DFT results

* ZrNi4Ag in F-43m, Cu substituting for Ag, 1 in 4: r²SCAN+rVV10+SOC density of states within about 0.4 eV of the Fermi level 0.682 states/eV per atom
* orthorhombic Y2IrNi in Amm2, orthorhombic, (010) facet, 7.7 Å thick layer: PET-OMat-S (machine-learned potential) surface energy 1.17 J/m2